Simulation summary

## Cd2PtAg (P4/mmm)
SCAN+rVV10 results
formation energy: -0.2 eV per atom

## SiSe2F5 (C2/m)
r2SCAN meta-GGA results
remark: doubtful: it includes the strain energy of another functional's geometry
formation energy: -2.3 eV per atom

## Co6 Ta1 W1 (No. 123)
DFT-LDA results
formation energy: -0.3 eV per atom

## Al1 B1 N4 Sc2 (No. 156)
GGA-PBEsol results
formation energy: -1.2 eV per atom

## Al1 Ir1 Ta1 Ti1 (No. 216)
GGA-PBEsol results
remark: not the ground state
formation energy: -0.4 eV per atom

## LuHf2NbO8 (I-4)
HSE06 hybrid DFT results
formation energy: -3.4 eV per atom

## LaN (I-43m)
SevenNet-0 (machine-learned potential) results
formation energy: -1.2 eV per atom
experiment: LaN (Fm-3m): formation enthalpy -301.5 kJ/mol (298 K)

## Cl5 Fr2 Na3 (No. 12)
HSE06 hybrid DFT results
formation energy: -1.9 eV per atom

## Cd1 Ge1 Na2 S4 (No. 82)
HSE06 hybrid DFT results
formation energy: -0.9 eV per atom

## InGaSSe (P63mc)
r2SCAN meta-GGA results
remark: doubtful: it includes the strain energy of another functional's geometry
formation energy: -0.7 eV per atom

## Nb1 P2 Sb2 Ti3 (No. 156)
PET-OMat-S (machine-learned potential) results
formation energy: -0.8 eV per atom

## Sc1 Ta2 (No. 227)
DFT-LDA results
formation energy: 0.2 eV per atom

## Cu2 Ga2 Se1 Te3 (No. 5)
MS-B86bl results
formation energy: -0.3 eV per atom

## vacancy-ordered double perovskite Rb2TeBr6 (No. 225)
HSE06 hybrid DFT results
formation energy: -1.2 eV per atom

## Si1 Ti2 (No. 194)
PET-OMat-S (machine-learned potential) results
formation energy: -0.6 eV per atom

## η-AuSn4 (No. 68)
BEEF-vdW results
formation energy: 0.0 eV per atom
experiment: AuSn4 (η, Aea2): formation enthalpy -38.7 kJ/mol (273 K)

## ordered CdS0.2Se0.8 (No. 119)
PET-MAD-S 1.6 (machine-learned potential) results
formation energy: -0.8 eV per atom

## Ga1 K2 O4 Sc1 (No. 10)
r2SCAN meta-GGA results
formation energy: -2.4 eV per atom

## Ca1 Cu2 Sc1 Ta1 (No. 119)
WC results
remark: doubtful: it relaxed to a cell whose proportions differ from the given one's by over 8%
formation energy: 0.2 eV per atom

## Ir1 V1 Zr1 (No. 74)
DFT-LDA results
remark: doubtful: it includes the strain energy of another functional's geometry
formation energy: -0.7 eV per atom

## Al1 Zn3 Zr2 (No. 25)
r2SCAN meta-GGA results
formation energy: -0.4 eV per atom

## Al2 Cl1 Cu1 Se3 (No. 8)
DFT-LDA results
formation energy: -0.9 eV per atom

## ordered Zr2In0.5Ga0.5 (No. 97)
TM results
remark: doubtful: it includes the strain energy of another functional's geometry
formation energy: -0.4 eV per atom

## Co1 Cu1 P1 (No. 129)
r2SCAN+rVV10 results
formation energy: -0.3 eV per atom

## Ag2 Se1 (No. 19)
r2SCAN meta-GGA results
formation energy: -0.1 eV per atom
experiment: formation enthalpy -38 kJ/mol (298 K)

## As1 Cs2 P1 Zn2 (No. 12)
MACE-MPA-0 (machine-learned potential) results
formation energy: -0.4 eV per atom

## WCu2Al (P4/mmm)
PET-OMAD-S (machine-learned potential) results
remark: doubtful: it relaxed to a cell whose proportions differ from the given one's by over 8%
formation energy: 0.1 eV per atom

## Al1 As1 O4 (No. 82)
HSE06 hybrid DFT results
remark: doubtful: it includes the strain energy of another functional's geometry
formation energy: -2.1 eV per atom
experiment: Al1 As1 O4 (P3121): formation enthalpy -1431.1 kJ/mol (298.15 K)

## K1 La1 O6 Ti2 (No. 12)
r2SCAN+D3(BJ)-ATM results
formation energy: -3.3 eV per atom

## At6 Cs2 K3 Rb1 (No. 8)
r2SCAN meta-GGA results
formation energy: -1.8 eV per atom

## AuIn4AlTe8 (P-42m)
r2SCAN meta-GGA results
formation energy: -0.4 eV per atom

## Ba1 Ca1 O6 Sr1 W1 (No. 8)
r2SCAN meta-GGA results
formation energy: -3.1 eV per atom